Compound & Symmetry & Functional & Conduction-band effective mass [m₀] \\
\hline
Zn$_2$SnGeO$_6$ & R3 & LDA & 0.20 \\